Simulation summary

At the r2SCAN level, tetragonal HfFeCo$_2$B (space group P4/mmm, tetragonal) shows a mean interband ε2 from 800 to 2500 nm of 20.
According to r2SCAN, orthorhombic Y$_6$Ni$_2$In (space group Immm, orthorhombic) has an interband ε2 (0.5 eV) of 53, an interband ε2 (0.75 eV) of 43, an interband ε2 (1 eV) of 39, an interband ε2 (1.25 eV) of 33, an interband ε2 (1.5 eV) of 24 and an interband ε2 (2 eV) of 16.
At the r2SCAN level, orthorhombic VMo$_2$Si (space group Ama2, orthorhombic) shows a field gradient Vzz (V) of -0.80 ×10²¹ V/m², a field gradient's asymmetry (V) of 0.61, a quadrupole coupling size (V) of 1.00 MHz, a highest NQR line (V) of 0.206 MHz, a field gradient Vzz (Si) of 0.56 ×10²¹ V/m² and a field gradient's asymmetry (Si) of 0.45.
According to r2SCAN, orthorhombic Ta$_2$V$_3$Mo$_3$ (space group Immm, orthorhombic) has an interband ε2 (0.5 eV) of 93, an interband ε2 (0.75 eV) of 41, an interband ε2 (1 eV) of 30, an interband ε2 (1.25 eV) of 29, an interband ε2 (1.5 eV) of 30 and an interband ε2 (2 eV) of 26.
According to r2SCAN, monoclinic Ca$_2$In$_3$Si$_2$ (space group C2/m, monoclinic) has a resistivity times mean free path along worst axis of 26.1 ×10⁻¹⁶ Ω m².
According to r2SCAN, LiRuSn4 (space group I4/mcm) has a states at the Fermi level per eV per atom of its element (Ru 4d) of 0.47, a states at the Fermi level per eV per atom of its element (Sn 5s) of 0.052 and a states at the Fermi level per eV per atom of its element (Sn 5p) of 0.36.
According to r2SCAN, cubic Rb$_2$UPuO$_6$ (space group Fm$\bar{3}$m, cubic) has an effective density of valence states at 300 K of 3.1e+20 per cm³, a distance to the next valence band of its spin of 0.11 eV and a distance to the valence top of the other spin of 1.21 eV.
According to r2SCAN, cubic TaCo$_4$Au (space group F$\bar{4}$3m, cubic) has a colour CIELAB (L*) of 79, a colour CIELAB (a*) of 1, a colour CIELAB (b*) of 0.00 and a colour CIELAB (C*) of 1.
According to r2SCAN+U shifted to the HSE06 gap, rhombohedral CoMn$_3$O$_8$ (space group R$\bar{3}$m, rhombohedral) has a refractive index at 589 nm (across c) of 2.74 and a refractive index at 589 nm (along c) of 2.89.
According to r2SCAN, monoclinic Hf$_2$TiFe$_2$Pd$_2$As$_4$ (space group Pm, monoclinic) has a theoretical band gap of 0.00 eV.
At the r2SCAN level, SrCa2Cu (space group Cmcm) shows a formation energy of 0.00 eV/atom.
According to r2SCAN+rVV10, La6Ge2SiSe3 (space group C2/m) has a shear modulus of 36.3 GPa, a Young's modulus of 91.4 GPa, a Poisson ratio of 0.26, a density of 5.79 g/cm³, a hydrostatic bulk modulus of 62.7 GPa and a universal anisotropy index of 1.2.
According to r2SCAN, cubic CaYZnIn (space group F$\bar{4}$3m, cubic) has an absorption of a small sphere in water (400 to 700 nm) of 14 μm²/μm³ and an absorption of a small sphere in water (700 to 1350 nm) of 8.8 μm²/μm³.
According to r2SCAN, orthorhombic La$_2$Zn$_5$Ga$_3$ (space group Ibam, orthorhombic) has a plasma frequency of 4.26 eV, a rms Fermi velocity of 6.66 ×10⁵ m/s, a resistivity times mean free path of 19.5 ×10⁻¹⁶ Ω m², a lowest plasma frequency of 4.14 eV, a highest plasma frequency of 4.42 eV and a resistivity times mean free path along best axis of 18.8 ×10⁻¹⁶ Ω m².
At the r2SCAN level, Sr2Zn4GaSi3 (space group P-4m2) shows a states at the Fermi level per eV per atom of its element (Sr 4d) of 0.24, a states at the Fermi level per eV per atom of its element (Zn 3d) of 0.014, a states at the Fermi level per eV per atom of its element (Ga 4s) of 0.089, a states at the Fermi level per eV per atom of its element (Ga 4p) of 0.34 and a states at the Fermi level per eV per atom of its element (Si 3p) of 0.32.
At the r2SCAN+rVV10 level, orthorhombic Rb$_2$GaAlS$_4$ (space group Fddd, orthorhombic) shows a mean Bader basin volume (Rb) of 29.3 Å³, a mean Bader basin volume (Ga) of 12.3 Å³, a mean Bader basin volume (Al) of 4.9 Å³ and a mean Bader basin volume (S) of 36.5 Å³.